crystal; space group; method; result
Pd2AgCd; No. 139; PBEsol with the coupling to phonons; Sommerfeld constant γ 2.71 mJ/(mol K²)
LiAu(OH)2; No. 49; r²SCAN+D4; "calculated density 6.07 g/cm³; decomposition energy (negative if stable) 82 meV per atom"